DFT results

We ran PBEsol on rescaled r²SCAN geometries (VASP) on substitutional P on the C site at the (4,4) quadruple Shockley stacking fault on the (0001) plane in SiC (P6₃mc) (4H polytype, Zhdanov notation read towards the Si face, charge state +1, referenced to its bulk cubic site on the lower-energy side of the polar fault) (remark: not checked against measurements; uncertain by about 0.01 eV from the potential step across the fault) and found that its E_site at d = 0.9 Å from the fault center (cation-face side, hexagonal layer) is 0.147 eV, its E_site (cubic stacking, 1.6 Å from the fault midplane toward the anion face) is 0.160 eV and its E_site (cubic stacking, 4.1 Å from the fault midplane toward the anion face) is 0.104 eV.

We ran ωB97M-V/SMD//B3LYP-D4 on the first transition state in the aqueous cleavage of the Si-O bond of Si(CH2SiH3)(OH)2-OSiH3 (a cluster model of a low-k film or a silane's monolayer) by HF with H3O⁺ (3 further explicit waters, etchant at 1 mol/L, its parts already together, associative path; at this point: Si-F forms and 3 H transfers) and found that its Wiberg bond index (WBI) for the Si-O bond to the departing group is 0.74, its IAO charge on the central Si atom is 1.81 e, its IAO partial charge of the leaving oxygen atom is -1.01 e and its Wiberg bond index (WBI) for the incipient Si–F bond is 0.21.

We ran ωB97M-V//ωB97X-D3(BJ) on gaseous TeOCl (name: chlorooxotellurium) (remark: a ground state's spin is unsure) and found that its energy of the optimised anion relative to the vertically formed anion is -0.20 eV.

We ran r²SCAN molecular dynamics on the O primary knock-on atom (PKA) in MgO (Fm3̄m) (individual trajectory, 184-atom cell, T = 0 K, struck atom bound to 6 Mg atoms and given 74 eV of kinetic energy, directed about 3° from [211] and 33° from the direction of a bonding partner, Mg atom 1.8 Å forward along the recoil axis at a lateral offset of 1.1 Å) (remark: the pseudopotentials are a few % off in the closest collision) and found that its ΔE_pot at 314.98 fs (relative to the pristine crystal) is 23.48 eV and its ΔE_pot at 468.73 fs (relative to the pristine crystal) is 17.52 eV.

We ran DFT (r2SCAN) on an In atom (with a share of the trapped electrons; neighbours O at 2.18, 2.28 and 2.42 Å; nearest metal Ga at 3.05 Å; 3.42 Å from the defect) at interstitial H (charge -1; as a hydroxyl; nearest metals Zn at 2.4 Å, Zn at 2.5 Å, Zn at 2.6 Å, In at 3.3 Å and Ga at 3.4 Å) in low-density amorphous structure of InGaZnO₄ at 5.53 grams per cubic centimetre (remark: a learned potential made the glass; it may ionize in a larger cell; metals trap two of the electrons, and in HSE06 such forms are almost never as stable as charge +1; includes a lasting rearrangement of the glass) and found that its change in s-orbital occupation in the atomic sphere relative to the same atom in the defect-free structure is 0.34.

We ran PBEsol + Landauer transport on interstitial H at the Σ3 (112)[1-10] symmetric tilt grain boundary in fluorite CoSi2 (2.89 solute atoms per nm²) (remark: the same calculation in r2SCAN missed its lab check on pure metals' clean boundaries; the solute changed the boundary's structure; may not be converged) and found that its Δγ_GB (specific resistance change from the clean GB) is -0.56 fΩ m², its RA product is 1.05 fΩ m², its average electron reflection coefficient is 46.1 % and its Landauer conductance per unit cross-sectional area is 0.4410 ×10¹⁵ S/m².

We ran r²SCAN ΔSCF on HSE06+D3(BJ) geometries on a Hf atom (bonded to 7 O at 2.07 to 2.36 Å; 6.6 Å into the amorphous HfO2 from the interface) in a stack of a-HfO₂/ML-WSe₂ (remark: atoms' shifts narrowly missed their lab check; one small model of the interface; the frozen core made Hf's shifts 21% too large in test molecules) and found that its ΔBE(Hf 4f) vs. the amorphous HfO₂ interior mean is 0.22 eV.

When the dissociation of an isolated C₆F₁₄ molecule into CF₃CFCF₂CF₂CF₂CF₃ and F⁻ upon capture of a free electron (parent molecule: perfluorohexane) is calculated with ωB97M-V//ωB97X-D3(BJ) (remark: not checked against measurements), the thermodynamic threshold energy at 0 K is 1.57 eV.

We ran ωB97M-V//ωB97X-D3(BJ) on the gas-phase dissociation ZrCl3(OiPr)⁺ → ZrCl3 + OiPr⁺ (rearranged) (remark: not checked against measurements) and found that its E_diss at 0 K is 0.53 eV.

When the reaction Al(N(CH3)2)(iPr-amd)* → Al(N(CH3)2)* + iPr-amd* on Al/Ni-terminated NiAl(110) (iPr-amd: N,N'-diisopropylacetamidinate) is calculated with rev-vdW-DF2 (remark: this method missed its lab check; the saddle has no imaginary mode on a rigid slab; DFT didn't follow the whole path), the forward barrier E_a,fwd, referenced to the adsorbed reactant is 1.44 eV.

When gaseous GaH2(NH2) (name: amidodihydridogallium) is calculated with ωB97M-V without VV10//ωB97X-D3(BJ) (remark: not checked against measurements), the mean electronic polarisability at zero frequency is 6.11 Å^3.

When the etch step (*Ge)2(*SiH)GeH + Cl2(g) → (*Ge)(*SiH)GeHCl + *GeCl (Cl2 breaking the Ge-Ge back bond) on Si0.5Ge0.5(100)-(2×1), with one H on each dimer atom (1.22 nm² cell) is calculated with HSE06-D3(BJ)//r²SCAN+rVV10 (remark: not checked against measurements; one random arrangement of the alloy), the adsorption energy E_ads prior to reaction, with negative values for exothermic adsorption is -0.30 eV and the reaction energy referenced to the separated reactants is -1.79 eV.

We ran DFT (r2SCAN) on InGaZnO₄:Be (R3m) at a doping concentration of 7.7×10²⁰ cm⁻³ (6.25% of Zn replaced) (gallium and zinc occupying different crystal layers, neutral dopant superlattice, r2SCAN cell parameters of the undoped host, SOC excluded) (remark: the same calculation in HSE06 missed its lab check) and found that its calculated ΔE_g on doping (host-like band edges) is 0.040 eV.

We ran r²SCAN+rVV10 on the reaction HfCp2Me2 → Hf(C5H5)2Me* + Me* (HfCp2Me2 = bis(cyclopentadienyl)dimethylhafnium) at a full inhibitor layer of ethanol (bound by EtOH → C2H5O* + ½ H2; 6.7 per nm²) on clean W(110) surface (lateral cell area: 1.48 nm²) (remark: its electronic state is in doubt; the inhibitors move aside, over an unknown barrier) and found that its reacting Hf···C separation at the transition state is 3.53 Å and its reacting C···W separation at the transition state is 3.28 Å.

We ran r²SCAN on HSE06 geometries on a cadmium substitutional (CdSi) in Si (charge +1, spin 3/2, about Td symmetry, nucleus: Si with 4 Si at 2.35 Å, 7.72 Å from the atom with the most spin, mean of 12 alike) (remark: the isotropic part lacks core polarization) and found that its ²⁹Si a_iso is -2.22 MHz and its ²⁹Si dipolar hyperfine coupling T (A∥ = a_iso + 2T) is -0.81 MHz.

When one Ru atom on suspended single-layer 1H-WSe₂ with two vertically aligned Se vacancies, one per face is calculated with rev-vdW-DF2 on r²SCAN+rVV10 geometries (remark: not checked against measurements; leaving the opening costs more), the barrier to cross the sheet from its landing position is 1.69 eV.

We ran RPBE//r²SCAN+rVV10 on the etch step NF3(g) → F (on 1 Ge) + NF2 (near the surface, with no covalent bond to it) (NF3 breaking its N-F bond) on bare Ge(111), with adatoms and rest atoms (2×2) (1.66 nm² cell) (remark: not checked against measurements; the path was followed in a higher electronic state) and found that its barrier height measured from the adsorbed state is 0.18 eV, its E_TS relative to the separated reactants is 0.32 eV, its reverse activation barrier, E_a,rev is 1.73 eV and its overall energy barrier (largest energy rise from any state to any later state) is 0.32 eV.

When a surface Ru atom (bonded to 6 Al and 4 Ru, and to N of the adsorbate; 0.2 Å above the adsorbate-free surface's top heavy atom) beside intact adsorbed SiH3(NMe2) on clean (110)-oriented RuAl surface (adsorbed at a surface density of 1.00 × 10¹⁴ per cm²) is calculated with PBEsol ΔSCF on r²SCAN+rVV10 geometries (remark: its lab check passed, but had no case like this; its calibration, in a metal, may not carry over; at best metastable, as a reacted form is lower), the E_B(Ru 3d5/2) (E_F = 0, calibrated to one experimental line) is 278.90 eV.

When the reaction Si-H + H2O → Si-OH + H2 of one molecule with one Si-H bond in amorphous SiCN:H dielectric whose H atomic fraction is 21% (represented by Si₄₆N₃₂C₂₆H₂₈) (at one 1.49 Å bond picked for a low transition state and for a low product, with the attacked Si bonded to 1 H and 3 N, and the leaving H to 1 Si, with the molecule beside it, before it reacts) is calculated with r²SCAN+rVV10 (remark: the glass is a bond-switching model), the distance between the attacked Si and the leaving H is 1.49 Å, the Si–O_mol distance at the attacked Si is 3.77 Å, the separation of the migrating hydrogen from the molecule-derived oxygen is 0.97 Å and the d(H_leaving–H_transferred) is 2.80 Å.

We ran r²SCAN+rVV10//rev-vdW-DF2 on the reaction cyclo[CH2CH2CHCHCH]* → CpH* + H* on Ni(111) (remark: the same calculation in rev-vdW-DF2 missed its lab check) and found that its forward barrier E_a,fwd, referenced to the adsorbed reactant is 0.39 eV.

We ran DFT (r2SCAN) on PtSc₂ (Pnma) (r2SCAN-optimized geometry with lattice parameters b < a < c) and found that its v_F (Fermi-surface average) is 2.05 ×10⁵ m/s.

When an O atom (bonded to 1 In and 2 Zn; 3.75 Å from the defect) at interstitial H (charge -1; as a hydroxyl; nearest metals In at 2.5 Å, Zn at 2.5 Å, In at 2.6 Å, In at 2.6 Å and Zn at 2.7 Å) in amorphous oxide with a metal composition of In:Ga:Zn = 2:1:1 is calculated with DFT (r2SCAN) (remark: not checked against measurements; a learned potential made the glass; metals trap two of the electrons, and in HSE06 such forms are almost never as stable as charge +1; without the cell's charged background, about 0.2 eV higher per unit of positive charge; with the core hole its sign may differ), the initial-state O 1s core-level binding energy shift relative to the O average in the defect-free film is -0.46 eV and the O 1s BE shift (initial state only, same atom, defective minus pristine) is 0.03 eV.

When a C atom (in C14H17Ru; bonded to 3 H and C; 4.9 Å above the adsorbate-free surface's top heavy atom) of reacted Ru(EtCp)2 (split into C14H17Ru (on Ir) and H (on Ir)) on clean Ir(111) surface (adsorbed at a surface density of 0.98 × 10¹⁴ per cm²) is calculated with RPBE ΔSCF on r²SCAN+rVV10 geometries (remark: not checked against measurements; other products may be lower; the hole is probably overscreened in this small cell; a charge-transfer final state, so the main line may lie higher), the core-level C 1s binding-energy shift (relative to C bonded to 3 H and C in gaseous Ru(EtCp)2, after adding the adsorbate-free surface's work function) is 0.58 eV.

We ran hybrid DFT (HSE06) on a V_O filled by one H in amorphous In-Ga-O, In:Ga = 1:1 (mean over 3 sites with 2 In and 1 Ga nearby) (remark: a learned potential made the glass; not checked against measurements) and found that its energy change per H on filling the vacancy from H₂ gas (negative if energy is released), charge state +2 when empty and +1 when filled, E_F = E_C is -0.30 eV.